DFT results

At the HSE level, orthorhombic LiAgHgTaTe4 [#16] shows a theoretical E_gap of 0.00 eV.